Simulation summary

Hf2Zr7 (P-62m), Ta incorporated on the Zr sublattice (11-fold site), 1 of 21 replaced by DFT (PBEsol) -> substitutional energy 0.58 eV
TiTaPtAl3 (Amm2), Ni substituting for Pt, 1 in 6 by MACE-MPA-0 (machine-learned potential) -> substitutional energy 1.07 eV
V6PdSb (Pm-3), Au substituting for Pd, 1 in 4 by DFT (PBEsol) -> substitutional energy 0.05 eV
pseudobrookite-type aluminium titanate, Mn incorporated on the Ti sublattice, 1 of 6 replaced by DFT (r2SCAN) -> substitutional energy 4.34 eV
chalcopyrite cadmium tin arsenide, Zr incorporated on the Sn sublattice, 1 of 8 replaced by vdW-DF (remark: doubtful: it includes the strain energy of another functional's geometry) -> substitutional energy -0.96 eV
SrPt4As6 (C2/c), S incorporated on the As sublattice (site 1 of 3), 1 of 24 replaced by DFT (r2SCAN) -> substitutional energy 0.57 eV
Cu2Sb-type manganese aluminum germanide (P4/nmm), Ni incorporated on the Al sublattice, 1 of 8 replaced by DFT (PBEsol) -> substitutional energy 0.30 eV
Cu2TlInS4 (I-4), Cd incorporated on the In sublattice, 1 of 4 replaced by DFT (r2SCAN) -> substitutional energy 0.41 eV
Ni3Al2 (Fdd2), Pt substituting for Ni (site 1 of 2), 1 in 18 by r2SCAN+rVV10 -> substitutional energy -0.61 eV
Fe2Co (P-3m1), Ga incorporated on the Co sublattice, 1 of 9 replaced by MACE-MPA-0 (machine-learned potential) -> substitutional energy -0.38 eV
InSiTe3 (P-31m), Sr substituting for In, 1 in 6 by HSE06+D3(BJ) (remark: doubtful: it includes the strain energy of another functional's geometry) -> substitutional energy -1.53 eV
Zr4InN2 (Cmcm), Ga incorporated on the In sublattice, 1 of 4 replaced by DFT (PBEsol) (remark: doubtful: it relaxed to a cell whose proportions differ from the given one's by over 8%) -> substitutional energy -0.88 eV